Crystal, Space group, Case, Theory, Remark, Fermi-surface average of v_F [10⁵ m/s]
orthorhombic NiPtCoMn, Pmmm, -, LDA, doubtful, 2.443
tetragonal ordered In0.5Ga0.5Se, P4/mmm, -, SCAN, doubtful, 8.342
ZrN, P63/mmc, -1% biaxial strain in the (0001) plane, LDA, doubtful, 4.679
trigonal SiSbCl, P3m1, -, r2SCAN+rVV10, -, 4.204
cubic Ti2Ni, Fm-3m, -, AM05, doubtful, 2.065
hexagonal ordered Hf0.5Ti0.5N, P-6m2, -, r2SCAN, doubtful, 4.120
LiBi, P4/mmm, at 1 GPa, r2SCAN, -, 14.35
hexagonal CrHfN2, P-6m2, -, PBEsol, -, 1.619